Computed values

MACE-MPA-0 (machine-learned potential) predicts that ScTaP2 (R-3m) has a G_Hill of 89.35 GPa, a Young's modulus (Voigt–Reuss–Hill average) of 215.0 GPa, an elastic tensor component C11 of 229.2 GPa, an elastic tensor component C12 of 46.33 GPa, an elastic tensor component C13 of 78.80 GPa and an elastic tensor component C33 of 222.3 GPa.

GGA-PBEsol gives triclinic SrCaCl2Br2 (P-1) a G_Hill of 11.08 GPa, a Young's modulus (Voigt–Reuss–Hill average) of 28.77 GPa, an ω_max(Γ) of the simulation cell of 220.5 cm^-1, a mixing energy relative to SrClBr and CaClBr in the P21/m structure of 3.610 meV/atom, a VRH Poisson's ratio of 0.299 and a longitudinal sound velocity vl (polycrystalline) of 3.390 km/s.

PET-OMAD-S (machine-learned potential) predicts that tetragonal Ti4Pt4GeSi3 (I-42m) has a G_Hill of 66.41 GPa, a Young's modulus (Voigt–Reuss–Hill average) of 176.3 GPa, an elastic tensor component C11 of 231.3 GPa, an elastic tensor component C12 of 139.2 GPa, an elastic tensor component C13 of 139.2 GPa and an elastic tensor component C33 of 231.6 GPa.

PET-MAD-S 1.6 (machine-learned potential) gives trigonal Ba2PbS3 (P-3m1) a G_Hill of 26.58 GPa, a Young's modulus (Voigt–Reuss–Hill average) of 66.74 GPa, an elastic tensor component C11 of 79.66 GPa, an elastic tensor component C12 of 24.46 GPa, an elastic tensor component C13 of 33.53 GPa and an elastic tensor component C33 of 66.68 GPa.